bare monoclinic HfO2(001), surface Hf atom (bonded to 6 O and H; 1.2 Å below the adsorbate-free surface's top heavy atom) beside reacted B2H6 (split into BH2 (on Hf and O) and BH4 (on Hf)), coverage 0.95 per nm² | r²SCAN ΔSCF on r²SCAN+rVV10 geometries (remark: its lab check passed, but had no case like this; the surface is metastable, as it has a lower form; its calibration, in a metal, may not carry over; other products may be lower; less sure for a transition metal in a compound) | Hf 4f7/2 core-level binding energy (CLBE, from the surface's pre-adsorption vacuum level, aligned to one measured peak) 22.35 eV
Mg_4 on clean GaAs(110), lowest heaped or upright form | r²SCAN+rVV10 (remark: the heaped form may be barely stable, or a saddle) | minimum Mg–Mg distance within the cluster 2.80 Å | d_min(Ga_surf) 2.58 Å | Hirshfeld-partitioned net spin moment on the supported cluster 0.0 μ_B | E_adh, frozen free-cluster reference (positive = bound) 3.89 eV
amorphous In-Ga-Zn oxide (In:Ga:Zn = 1:4:1), Ga atom (with a share of the trapped electrons; neighbours O at 1.93, 1.93 and 1.94 Å; nearest metal Zn at 2.47 Å; 1.46 Å from the defect) at an O vacancy (charge 0; the missing O was bonded to 2 Ga and 1 Zn; nearest metals Zn at 1.3 Å, Ga at 1.5 Å, Ga at 2.9 Å, Ga at 3.2 Å and Ga at 3.3 Å) | LAK on r²SCAN geometries (remark: such values missed their lab check; a learned potential made the glass) | nuclear quadrupole coupling constant C_Q of ⁷¹Ga -27.3 MHz | quadrupolar asymmetry 0.36
bare MgO(100), one impact of a neutral 50 eV Ar atom, incident along the normal, on a line that passes 1.09 Å from O at the top and 1.11 Å from Mg at the top, slab at 0 K, at the moment of the greatest force on the projectile | r²SCAN+rVV10 on r²SCAN geometries (remark: not checked against measurements; one trajectory, not a mean) | potential energy with respect to the substrate at rest and the projectile at infinite separation 19.25 eV
HfSiO4 (I41/amd), B on Si's site next to F on O's site, in its lowest form at each charge | HSEsol (remark: not checked against measurements) | relaxation volume in charge state 0 -4.1 Å³ | dE_f/dε for biaxial strain in the (001) plane, tension positive, q = 0 49 meV/% | dE_f/dε for uniaxial stress ∥ [100] (ε > 0 in tension, q = 0, min. over orientations) -9 meV/% | dE_f/dε for uniaxial stress ∥ [100] (ε > 0 in tension, q = 0, max. over orientations) 55 meV/%
beta-gallium oxide (C2/m, no. 12), vanadium atom occupying a Ga lattice site, charge +1, spin 1/2, on the Ga site with 6 O at a mean 2.00 Å, about Cs symmetry, nucleus: Ga with 4 O at 1.82 to 1.89 Å, 3.34 Å from the atom with the most spin, mean of 2 alike | DD-PBE0 on HSE06 geometries | site spin magnetisation (Voronoi-cell integration) 0.000 electrons
Cr adatom on Ag(111) | r²SCAN+rVV10 (remark: this method missed its lab check on barriers) | lowest hopping diffusion barrier 0.042 eV
Ir(EtCp)(chd) adsorbed on Ir(211) precovered with 7.7 O per nm², 1.82 nm² cell, chd: 1,3-cyclohexadiene | rev-vdW-DF2 (remark: an adsorbate's ring lies on the surface, and has nearly left its metal) | Bader net charge Q_ads 0.37 e
Pb-doped 4H-SiC (P6₃mc, 1.56% of Si sites substituted, 7.6×10²⁰ cm⁻³), periodic array of neutral dopants, site beside 4 C (hexagonal), at the undoped r2SCAN lattice, site symmetry 3m | DFT (r2SCAN) (remark: not checked against measurements; another form is close in energy, and other methods may prefer it) | mean bond distance between the lead atom and its first neighbours 2.148 Å | smallest first-neighbour distance around lead 2.146 Å | longest bond length around Pb 2.154 Å | Pb displacement from the substitutional site 0.01 Å | average first-shell distance around the replaced atom in the undoped lattice 1.888 Å | average linear lattice strain if the cell were allowed to relax 0.317 %
NH3 adsorbed on Mo(321) precovered with 3.0 (CH3)3CN per nm², 1.67 nm² cell | r²SCAN+rVV10//rev-vdW-DF2 (remark: the same calculation in rev-vdW-DF2 missed its lab check on clean surfaces; the layer rearranges into a lower form than its reference; the search may have missed a lower arrangement of the layer; the clean surface's cell may differ in width) | change in adsorption energy relative to the clean surface (positive = weaker binding) 0.20 eV
Hf(NH)I* → HfI* + NH* on Hf/N-terminated HfN(100) | harmonic transition-state theory on optB88-vdW//rev-vdW-DF2 (remark: the same calculation in rev-vdW-DF2 missed its lab check on barriers; the saddle is mainly another motion than the bond's breaking) | decadic logarithm of the forward rate coefficient in s⁻¹ at 200 °C -17.6 | decadic logarithm of the forward rate coefficient in s⁻¹ at 300 °C -12.4 | decadic logarithm of the forward rate coefficient in s⁻¹ at 400 °C -8.8 | log10 of the reverse rate constant in s⁻¹ at 300 °C, per site at unit coverages 7.2
ligand substitution in aqueous medium according to [In(C2H4NO2)2(H2O)2]⁺ + C2H4NO2⁻ → [In(C2H4NO2)3] + 2 H2O, ligand, in any protonation state: glycinate | PBE0-D3(BJ)/SMD//B3LYP-D4 with 12 explicit outer waters (remark: the same calculation in ωB97M-V/SMD missed its lab check; the method's mean absolute error on like measurements is 3.3 log units) | log₁₀ K_bind (25 °C) 6.3
an extra P atom in amorphous Ru70Ta30, relaxed from the largest voids, mean over sites | RPBE on r²SCAN geometries (remark: the same calculation in r2SCAN missed its lab check; a learned potential made the glass; single hops understate the barrier to diffusion) | minimum single-hop barrier 1.07 eV
bixbyite In2O3 (Ia-3), Hf on In's site next to interstitial O, charge 0, spin 1/2, on the In site with 6 O at a mean 2.19 Å, about C1 symmetry, nucleus: O with 1 Hf at 2.01 Å, 1 O at 2.09 Å and 1 In at 2.10 Å, part of the defect and with the most spin | hybrid DFT (HSE06) (remark: this charge is never the stable one) | Np↑ − Np↓ in the atom's PAW sphere 0.492 electrons
Si0.5Ge0.5(100), dimers OH-terminated on Si and H-terminated on Ge, alternating sides along the row, gain peak (mostly the O-H stretch of hydrogen-bonded OH bonded to Si; the lower in wavenumber of 2 such) in the infrared difference spectrum (after less before, reacting groups only, field normal to the surface, 20 cm-1 line width) of the step O-H* + MoO2Cl2 → O-MoO2Cl* + HCl, 1.2 nm² cell | r²SCAN+rVV10 (remark: one random arrangement of the alloy; the product may have lower forms) | band position (harmonic approximation) 3671 cm⁻¹
Y2O3 (amorphous), one Ar atom, at one cell's bottleneck, centred 1.89 Å from the nearest atom of the undisturbed glass, closest contact Ar to O 2.43 Å | r²SCAN+rVV10 (remark: a learned potential made the glass; bonds of the glass change; the gas only turns or shifts at the saddle; the barrier is only a lower bound for its path; a lower path may be missing) | distance covered in the barrier-crossing hop 0.5 Å | largest net host-atom displacement for the hop across the barrier 0.9 Å | single-hop migration barrier from the shallower site (coarser settings) 0.34 eV | ETS − E(deeper site) for that single hop at coarser settings 0.72 eV
the gas-phase protolysis Pt(CH3)3Cp + PH3 → Pt(CH3)2(PH2)Cp + CH4 | PW6B95-D3(BJ)//ωB97X-D3(BJ) (remark: the same calculation in ωB97M-V missed its lab check on activation energies) | H(TS) − H(separated reactants) at 298 K on the singlet (S = 0) surface 168.5 kJ/mol
nickel impurity at the CSL Σ5 (310)[001] symmetric tilt boundary in fcc aluminum, one solute atom per 1.01 nm² | DFT-PBEsol (remark: only its sign in r2SCAN was checked against measurements; may depend on the cell's size) | ΔW_sep per solute atom (Rice-Wang), as-cleaved solute site, negative for embrittlement 0.76 eV
wurtzite ZnO (P63mc), Cu on Zn's site next to N on O's site, in its lowest form at each charge | DFT (r2SCAN) (remark: not checked against measurements) | relaxation volume in charge state 0 -0.9 Å³ | dE_f/dε for biaxial strain in the (001) plane, tension positive, q = 0 -9 meV/% | dE_f/dε for uniaxial stress ∥ [100] (ε > 0 in tension, q = 0, min. over orientations) -23 meV/% | dE_f/dε for uniaxial stress ∥ [100] (ε > 0 in tension, q = 0, max. over orientations) 8 meV/%
AlI3 on the Al/Rh-terminated (110) surface of RhAl at an initial CH2CHCH2 coverage of 3.0 nm⁻², 1.01 nm² cell | rev-vdW-DF2 | shortest adsorbate-to-substrate Al–Rh bond distance 2.45 Å | shortest adsorbate-to-substrate I–Rh bond distance 2.79 Å | maximum Al–I bond distance in the adsorbate 2.70 Å
SiHI3* dissociation to SiI3* + H* over Si-terminated HfSi(210) (lattice constants b < c < a) | rev-vdW-DF2 (remark: not checked against measurements; an adsorbate has partly split) | reaction energy at infinite separation of the adsorbed species -0.40 eV
Ni2Si (dinickel silicide) (Pnma, no. 62), S interstitial (S_{i}), under 1 bar of S2, if no compound forms | PBEsol on rescaled r²SCAN geometries (remark: not checked against measurements; the small cell strains the interstitial, raising its energy) | common logarithm of the equilibrium S-to-host atom ratio in solid solution at 100 °C -51.5 | common logarithm of the equilibrium S-to-host atom ratio in solid solution at 400 °C -30.8 | common logarithm of the equilibrium S-to-host atom ratio in solid solution at 800 °C -21.1
3C-silicon carbide, Au atom occupying a Si lattice site (AuSi), 3C polytype, charge +1, spin 1, about C1 symmetry, nucleus: C with 3 Si at 1.86 to 1.89 Å and 1 Au at 2.11 Å, 3.46 Å from the atom with the most spin | r²SCAN on HSE06 geometries (remark: the ground state is unsure; in a test radical the isotropic part was over 25% off the all-electron value) | isotropic ¹³C hyperfine coupling constant 25.6 MHz | b(¹³C) (where A∥ = a + 2b) 14.5 MHz
freestanding MoSe2 monolayer with adsorbed ZrCl4, coverage 0.66 per nm², intact | rev-vdW-DF2//r²SCAN+rVV10 (remark: not checked against measurements) | Ead (negative values indicate attraction to the surface) -0.42 eV
CH2CNCCH* → CHCN* + CH2C* on Co/Si-terminated CoSi2(110) | r²SCAN+rVV10//rev-vdW-DF2 (remark: not checked against measurements) | reaction energy at infinite separation of the adsorbed species 0.32 eV
Pt (platinum) (Fm-3m, no. 225), free-standing 1.13 nm thick (111) film, 5 atomic layers, with 7.5 N atoms/nm² adsorbed in an ordered layer on the top face | r²SCAN on rescaled PBEsol geometries | density of states at the Fermi energy per conductor atom 1.64 states/(eV atom)
interstitial F at the coincidence interface of C54 TiSi2(001) with two sheets of graphene, one solute atom per 0.59 nm², matched at 1:4 surface cells, rotated by 0.1°, graphene strained by -2.8% and -3.4%, with a the shortest axis and c the longest | r²SCAN+rVV10 (remark: the same calculation in r2SCAN missed its lab check; an idealized interface, with no sites tried inside the graphene; the fracture surfaces are metastable) | change in Griffith work of interfacial separation per solute atom (Rice-Wang, negative if embrittling), solute on the TiSi2 fracture surface -0.96 eV | ΔW_sep/A, solute on the TiSi2 fracture surface -0.26 J/m2
bare TiN(100), Si atom (in C4H12NSi; bonded to 2 H and N, and to N of the surface) of the adsorbed product of the step SiH2(NEt2)2 → SiH2(NEt2)* + NEt2*, coverage 0.86 per nm² | RPBE ΔSCF on r²SCAN+rVV10 geometries (remark: not checked against measurements; the program warned about the relaxation's electronic state; the product may have lower forms; the hole is probably overscreened in this small cell) | core-level Si 2p3/2 binding-energy shift (relative to Si bonded to 2 H and 2 N in gaseous SiH2(NEt2)2, after adding the adsorbate-free surface's work function) -1.48 eV
third intermediate in the aqueous cleavage of the Si-O bond of SiF3-OTi(OH)3 (a cluster model of a silicate of Ti) by water (helped by H3PO4), 3 further explicit waters, etchant at 1 mol/L, associative path; at this point: adduct | B3LYP-D4/C-PCM | Si–O(leaving group) distance 1.739 Å
α-cristobalite SiO2(101) with 4.9 single silanols per nm², band of the C-H stretch of CH bonded to two C and Hf (8 modes per cell) at the reacting site after the step O-H* + Hf(MeCp)2Me(OMe) → O-Hf(MeCp)2Me* + MeOH, 1.6 nm² cell | rev-vdW-DF2 (remark: the product may have lower forms) | mean length of the bonds involved in the stretch 1.089 Å
hydroxyl-covered (0001) face of alpha-Al2O3 with 15.3 bridged OH groups/nm², band of the O-H stretch of hydrogen-bonded OH bonded to two Al (the lower in wavenumber of 2 such; 3 modes per cell) at the reacting site before the step O-SiMe3* + ZnEt2 → O-ZnEt* + SiMe3Et (earlier: SiMe3(NMe2) binds at O-H and loses NMe2 as HNMe2), 1.4 nm² cell | r²SCAN+rVV10 | mean length of the bonds involved in the stretch 0.973 Å | bond-parallel Cartesian force constant k∥ between the two bonded atoms 43.9 eV/Å² | hydrogen-to-oxygen distance in the hydrogen bond 2.07 Å
amorphous In-Zn oxide (In:Zn = 5:1), In atom (bonded to 5 O at 2.06 to 2.21 Å) (the higher in coupling of 2 such), defect-free, quenched sample 5 | LAK on r²SCAN geometries (remark: such values missed their lab check, which had only other elements; a learned potential made the glass) | ¹¹⁵In C_Q 220 MHz